Computed values

Formula	Symmetry	Functional	Calculated E_g (direct) [eV]
CaSeO4	I41/a	HSE06@PBE	5.269